Simulation summary

[rev-vdW-DF2] H loss from Ru(C6H6)(chd)* to give Ru(cyclo[CCHCHCHCHCH])(chd)*, with H left adsorbed, on Ru(10-15) already covered by 5.9 adsorbed CO per nm², 1.69 nm² cell, chd: 1,3-cyclohexadiene (remark: this method missed its lab check on clean surfaces' barriers; an adsorbate's ring lies on the surface, and has nearly left its metal): transition-state energy relative to the adsorbed reactant = 0.55 eV
[RPBE//rev-vdW-DF2] the reaction Ir(hfac)(CO)2* → Ir(hfac)(CO)* + CO* on Ir(111) precovered with 6.2 CH3 per nm², 1.61 nm² cell, hfac: hexafluoroacetylacetonate (remark: the reactant is unbound in this method, so this means little): transition-state energy relative to the adsorbed reactant = 0.27 eV